Computed values

| compound | symmetry | method | formation energy per atom [eV per atom] |
|---|---|---|---|
| Cu3 Ti1 Zn4 | #123 | r2SCAN meta-GGA | -0.1 |
| Mg1 Ni1 Sc1 Zn1 | #216 | r2SCAN meta-GGA | -0.3 |